Compound	Space group	Functional	Remark	Energy of mixing from NaLiNb2O6 and NaLiTa2O6 in the R3 structure [meV/atom]
rhombohedral ordered Na₀.₅Li₀.₅Ta₀.₅Nb₀.₅O₃	R3	LDA	doubtful: it includes the strain energy of another functional's geometry	0.814